DFT results

When the etch step (*O)2GeF2 + H2O(g) → (*O)GeF2(OH) + *OH (H2O breaking the Ge-O back bond; once the site has reacted with 1 HF; Ge in place of the reacting Si atom) on hydroxylated α-cristobalite SiO2(101) (4.9 OH/nm², single silanols) (1.63 nm² supercell) is calculated with HSE06-D3(BJ)//r2SCAN+rVV10 with a ωB97M-V cluster correction (remark: not checked against measurements), the adsorption energy before reaction (negative if bound) is -0.47 eV and the reaction energy (from the separated reactants to the product) is -0.03 eV. We ran RPBE//r2SCAN+rVV10 on the reaction AsH3(g) + H* → AsH2* + H2(g) (exchange with a surface group; the two bonds swap partners) at a surface Si atom at a step's edge on Si(001)-(2×1)-H surface with SB steps (unrebonded) (surface cell area 4.73 nm²) (remark: not checked against measurements) and found that its adsorption energy before reaction (negative if bound) is 0.16 eV, its reaction energy (from the separated reactants to the separated products) is 0.10 eV, its reaction energy (from the separated reactants to the adsorbed products, before desorption) is 0.10 eV and its desorption energy of the gaseous product is 0.00 eV.